## hexagonal boron nitride, complex formed by Al on the B site and B on the N site (Al(B)–B(N)), at the measured lattice, charge +3, spin 1/2, about Cs symmetry, nucleus: N with 4 B at 1.54 to 1.57 Å, 1.57 Å from the atom with the most spin
r²SCAN on HSE06 geometries results
¹⁴N NQCC: 1.12 MHz
net unpaired spin inside the atomic Voronoi polyhedron: 0.022 electrons

## 2H-aluminum nitride, complex formed by Ca on the Al site and Mg on the Al site (Ca(Al)–Mg(Al)), charge +1, spin 3/2, about Cs symmetry, nucleus: N with 3 Al at 1.90 to 1.95 Å and 1 Ca at 2.23 Å, 3.76 Å from the atom with the most spin, mean of 2 alike
r²SCAN on HSE06 geometries results
remark: a state with opposed spins is lower; the ground state is unsure
¹⁴N NQCC: 4.65 MHz
net unpaired spin inside the atomic Voronoi polyhedron: 0.680 electrons

## wurtzite gallium nitride, complex formed by Fe on the Ga site and a Be interstitial (Fe(Ga)–Be(i)), charge +1, spin 2, about Cs symmetry, nucleus: N with 1 Be at 1.65 Å, 3 Ga at 1.98 to 2.03 Å and 1 Fe at 2.19 Å, 2.19 Å from the atom with the most spin, mean of 2 alike
HSE results
remark: the sign means little, as η is near 1
¹⁴N NQCC: -0.89 MHz
η_Q: 0.96